DFT results

Within r²SCAN+D3(BJ), ZrSn2Te6 (space group R-3, No. 148) (remark: without LO-TO splitting) is found to have a highest optical phonon frequency at Γ of 193 cm^-1.
Rb2AuH5 (space group I4mm, No. 107) (biaxial ε_∥ = +1.2%, (001) plane) was studied in r²SCAN (remark: without LO-TO splitting), where its highest optical phonon frequency at Γ equals 2074 cm^-1.
Within PET-OMAD-S (machine-learned potential), C (space group Fd-3m) (+3.38% shear strain between [001] and [110]) (remark: without LO-TO splitting) is found to have a highest optical phonon frequency at Γ of 1346 cm^-1. When unstrained C (diamond, Fd-3m) is measured, the highest zone-centre phonon is 1332 cm⁻¹ (single crystal, Raman).
Within Stillinger-Weber (force field), Cd3HgS2Te2 (space group P3m1, No. 156) (remark: without LO-TO splitting) is found to have a highest optical phonon frequency at Γ of 349 cm^-1.
CaAu2P (space group Cm, No. 8) was studied in HISS (remark: without LO-TO splitting), where its highest optical phonon frequency at Γ equals 353 cm^-1.
Mg3ZnSe4 (space group Amm2, No. 38) was studied in PET-OMat-S (machine-learned potential) (remark: without LO-TO splitting), where its highest optical phonon frequency at Γ equals 311 cm^-1.
GaNbO4 (gallium niobate) (space group Pnc2, No. 30) was studied in r²SCAN (remark: without LO-TO splitting), where its highest optical phonon frequency at Γ equals 854 cm^-1.
Within r²SCAN, Cd3Zn2Se2Te3 (space group Imm2, No. 44) (biaxial ε_∥ = -2%, (010) plane) (remark: without LO-TO splitting) is found to have a highest optical phonon frequency at Γ of 199 cm^-1.
InAlWO6 (space group P-31c, No. 163) was studied in GGA-PBEsol (remark: without LO-TO splitting), where its highest optical phonon frequency at Γ equals 807 cm^-1.
Within GGA-PBEsol, Ta2WMoN4 (space group P3m1, No. 156) (remark: without LO-TO splitting) is found to have a highest optical phonon frequency at Γ of 619 cm^-1.
Within r²SCAN, InGa5AlP7 (space group R3m, No. 160) (remark: without LO-TO splitting) is found to have a highest optical phonon frequency at Γ of 456 cm^-1.
ScRhPt2 (space group P4/mmm, No. 123) (ε_[100] = -1%, uniaxial) was studied in HISS (remark: without LO-TO splitting), where its highest optical phonon frequency at Γ equals 252 cm^-1.
Within GGA-PBEsol, MnCo2Al (space group Fm-3m, No. 225) (biaxial ε_∥ = +2.4%, (111) plane) (remark: without LO-TO splitting) is found to have a highest optical phonon frequency at Γ of 362 cm^-1.
Within CHGNet 0.3.0 (machine-learned potential), HfTa2WO10 (space group P4mm, No. 99) ([110]–[001] shear strain: +3.6%) (remark: without LO-TO splitting) is found to have a highest optical phonon frequency at Γ of 955 cm^-1.
Within MACE-MPA-0 (machine-learned potential), Zr2NbTiSi4 (space group Pm, No. 6) (remark: without LO-TO splitting) is found to have a highest optical phonon frequency at Γ of 388 cm^-1.
Within PET-OMAD-S (machine-learned potential), VTaC2 (space group P4mm, No. 99) (remark: without LO-TO splitting) is found to have a highest optical phonon frequency at Γ of 769 cm^-1.